r²SCAN+rVV10 gives Mg,Nb-codoped polar orthorhombic HfO2 (Pca2₁) with 6.25% Mg and 12.5% Nb on the cation sites (no applied stress, Hf26Nb4Mg2O64 quasirandom supercell (one configuration), homogeneous reversal via polar-spacer layer interchange) an anion switching displacement relative to the cations (mean) of 0.555 angstrom and a Z* of an anion averaged over its travel of -1.98 e.
r²SCAN+rVV10 predicts that polar orthorhombic (Pca21) HfO2 with N on 3.12% of the anion sites and H on 3.12% of the anion sites (mechanically free Hf32O60N2H2 cell, single-domain switching by way of Pbcm, oxygen traversing the cation layers) has an anion switching displacement relative to the cations (mean) of 0.700 angstrom and a Z* of an anion averaged over its travel of -1.97 e.
r²SCAN+rVV10 predicts that HfO2 (Pca2₁) doped with Ti at 6.25% of the cation sublattice (ε = 0% (biaxial), (001) film, Hf30Ti2O64 SQS supercell, uniform P reversal, oxygen moving across the cation planes via a Pbcm structure) has an anion switching displacement relative to the cations (mean) of 0.692 angstrom and a Z* of an anion averaged over its travel of -2.04 e.
r²SCAN+rVV10 predicts that wurtzite GaN alloyed with Mg and Hf at 8.33% and 8.33% of the cation sites, respectively ((0001)-oriented film at 0% epitaxial strain, biaxial, one Ga40Mg4Hf4N48 special quasirandom structure, uniform switching through the hexagonal layered (h-BN-type) phase) has an anion switching displacement relative to the cations (mean) of 1.239 angstrom and a Z* of an anion averaged over its travel of -2.99 e.
r²SCAN+rVV10 predicts that polar orthorhombic (Pca21) ZrO2 with Ba on 3.12% of the cation sites and Ta on 6.25% of the cation sites (stress-free, one quasi-random Zr29Ta2BaO64 cell, uniform polarization reversal through the tetragonal structure) has an anion switching displacement relative to the cations (mean) of 0.583 angstrom and a Z* of an anion averaged over its travel of -1.97 e.
r²SCAN+rVV10 gives polar orthorhombic (Pca21) ZrO2 with Sr on 3.12% of the cation sites and Mo on 3.12% of the cation sites (stress-free, one quasi-random Zr30SrMoO64 cell, uniform polarization reversal with the polar and spacer layers swapping roles) an anion switching displacement relative to the cations (mean) of 0.563 angstrom and a Z* of an anion averaged over its travel of -1.97 e.
r²SCAN+rVV10 gives wurtzite AlN alloyed with Li and Si at 2.08% and 4.17% of the cation sites, respectively (0 GPa, one Al45Si2LiN48 quasirandom supercell, spatially uniform +P to −P switching through P6_3/mmc) an anion switching displacement relative to the cations (mean) of 1.173 angstrom and a Z* of an anion averaged over its travel of -2.97 e.
r²SCAN+rVV10 gives polar orthorhombic (Pca21) HfO2 with La on 6.25% of the cation sites and compensating vacancies on 1.56% of the O sites ((001) film at -3% biaxial strain, one quasi-random Hf30La2O63 cell, uniform polarization reversal through the tetragonal structure) (remark: the tetragonal structure is distorted) an anion switching displacement relative to the cations (mean) of 0.563 angstrom and a Z* of an anion averaged over its travel of -2.05 e.
r²SCAN+rVV10 gives wurtzite-type ZnO with cadmium substituted on 25% of the cation sites ((0001)-oriented film at 0% epitaxial strain, biaxial, one Zn36Cd12O48 special quasirandom structure, uniform switching through the hexagonal layered (h-BN-type) phase) an anion switching displacement relative to the cations (mean) of 1.247 angstrom and a Z* of an anion averaged over its travel of -2.00 e.
r²SCAN+rVV10 predicts that wurtzite GaN with Ca on 16.7% of the cation sites and Ti on 16.7% of the cation sites ((0001) film at 0% biaxial strain, one quasi-random Ga32Ca8Ti8N48 cell, uniform polarization reversal through the layered hexagonal structure) has an anion switching displacement relative to the cations (mean) of 1.223 angstrom and a Z* of an anion averaged over its travel of -3.04 e.
r²SCAN+rVV10 gives Mg,Nb-codoped polar orthorhombic Hf0.5Zr0.5O2 (Pca2₁) with 6.25% Mg and 12.5% Nb on the cation sites (0 GPa, one Hf13Zr13Nb4Mg2O64 quasirandom supercell, spatially uniform +P to −P switching, cross-plane oxygen motion through Pbcm) an anion switching displacement relative to the cations (mean) of 0.706 angstrom and a Z* of an anion averaged over its travel of -2.02 e.
r²SCAN+rVV10 predicts that Ba,Nb-codoped polar orthorhombic ZrO2 (Pca2₁) with 3.12% Ba and 6.25% Nb on the cation sites (no applied stress, Zr29Nb2BaO64 quasirandom supercell (one configuration), homogeneous reversal via polar-spacer layer interchange) has an anion switching displacement relative to the cations (mean) of 0.579 angstrom and a Z* of an anion averaged over its travel of -1.97 e.